Computed values

With GGA-PBEsol, we obtain for a thin (110)-oriented layer of CaSc₄Pd₅ (~9 Å thick, indexed on the ordered crystal's axes) a work function of 3.47 eV. With HSE, we obtain for the (001) facet of monoclinic SrCoGe₂O₆ in C2/c (5.3 Å thick) an electron affinity of 2.89 eV.